Task: estimate the r2SCAN result for the (30-32) twin boundary in WC-type TaN (remark: not checked against measurements; a lower structure may exist).
Answer: separation work with plain, relaxed crystal surfaces as the final state 3.88 J m-2

Task: estimate the r²SCAN-D4//ωB97X-D3(BJ) result for the gas-phase abstraction Cu(iPr-amd) + Cl → Cu(CH3CH(CH3)NC(CH3)NC(CH3)CH3) + HCl (iPr-amd: N,N'-diisopropylacetamidinate) (remark: the same calculation in ωB97M-V missed its lab check on activation energies; the saddle lies below the separated products).
Answer: H(TS) − H(separated reactants) at 298 K on the doublet (S = 1/2) surface -178.8 kJ mol⁻¹

Task: estimate the r²SCAN on r²SCAN+rVV10 geometries result for a Cl atom (bonded to Hf of the surface; accepting an H bond from O) of reacted SiMe3Cl (split into C3H9Si (on O) and Cl (on Hf)) on hydroxylated m-HfO2(001) at a bridging OH coverage of 7.6 nm⁻² (coverage 0.95 per nm²) (remark: other products may be lower).
Answer: ground-state q_Bader(Cl) -0.73 e, Cl Bader charge (core-hole state, incl. hole charge) 0.03 e and increase in the adsorbate's Bader electron population with the core hole (an overestimate of the charge transfer) 0.20

Task: estimate the PBEsol on rescaled r²SCAN geometries result for a self-supporting film (orientation (100), thickness 1.11 nm) of wolfram [Im-3m] (7 atomic layers, 300 K, current along [001]) (remark: not checked against measurements; the relaxation wasn't fully converged; functionals differ widely on its moments).
Answer: G_ball/W 13.7 G₀/nm, area-normalized ballistic conductance 0.960 ×10¹⁵ S/m², ballistic G/A as a fraction of the bulk value 0.970 and σ/σ_bulk (same constant τ) 0.512

Task: estimate the rev-vdW-DF2 result for an ordered monolayer of the phosphonic acid C4H11O3P (R-PO(OH)2 → RPO3H* + ½ H2, R = butyl) on clean TiN(100) (3.74 molecules per nm², 1 per cell) (remark: this kind of calculation missed its lab check).
Answer: coating thickness t (highest atom of the surface before coating to highest atom of the monolayer, H ignored) 6.0 angstrom

Q: What does CCSD(T)//ωB97X-D3(BJ) give for the gas-phase addition VOCl3 + BH3 → VH(BH2O)Cl3 (remark: not checked against measurements; one step's saddle wasn't found in DFT; its basis overbinds saddles with such heavy atoms, so the barrier is probably too low)?
A: The TS enthalpy at 298 K relative to separated reactants (singlet pathway, step 2 of 2) is 5.0 kJ mol⁻¹.

Task: estimate the ωB97M-V//ωB97X-D3(BJ) result for the gas-phase dissociation GaEt2Cl⁻ → GaEt2 + Cl⁻ (remark: not checked against measurements).
Answer: ΔE_diss(0 K) 1.62 eV

Q: What does r2SCAN give for the Cl–vacancy complex in platinum [Fm-3m] (Cl next to 9 Pt, including the vacancy's formation, Cl taken from Cl2 gas) (remark: not checked against measurements; run without spin, though r2SCAN would give the crystal moments)?
A: The heat of solution without zero-point correction is 2.59 eV and the ZPE-corrected solution energy is 2.61 eV.

Q: What does transition-state theory on ωB97M-V//PBE0-D3(BJ) give for the gas-phase reaction La(OtBu)3 → La(OH)(OtBu)2 + Me2C=CH2 (remark: not checked against measurements)?
A: The lg(k∞/s⁻¹) at T = 200 °C is -16.6, the lg(k∞/s⁻¹) at T = 300 °C is -11.3 and the lg(k∞/s⁻¹) at T = 400 °C is -7.6.

Q: What does optB88-vdW//rev-vdW-DF2 give for the dissociation of adsorbed Si3H8 into adsorbed SiH3SiH2SiH2 and H on Ni/Si-terminated NiSi(010) (b < a < c setting) (remark: the same calculation in rev-vdW-DF2 missed its lab check; an adsorbate has partly split; the barrier may be too low, as DFT didn't follow the whole path)?
A: The transition-state energy relative to the adsorbed reactant is 0.29 eV.

Q: What does DD-r²SCAN give for the V_O–V_O center in hexagonal germanium oxide (in its lowest form at each charge) (remark: the supercell may bias an open shell's anisotropy; not checked against measurements)?
A: The change in formation energy per unit tensile biaxial strain in the (001) plane for charge state -1 with the Fermi level at the valence band maximum is 14 meV/%, the lowest slope of formation energy vs. tensile strain among defect orientations, uniaxial stress along [100], charge -1, Fermi level at the valence band maximum is 3 meV/% and the maximum strain derivative of the defect formation energy over orientations, uniaxial tension along [100], charge state -1, Fermi level at the VBM is 10 meV/%.

Task: estimate the rev-vdW-DF2 on r²SCAN+rVV10 geometries result for Sn adatom on a free-standing 1T-HfS2 monolayer with a nearest-neighbour S divacancy across the layer, one vacancy in the top and one in the bottom face (remark: not checked against measurements; may not be converged; assumes that the spin changes freely; leaving the opening costs more).
Answer: penetration barrier through the sheet from the landing site 0.87 eV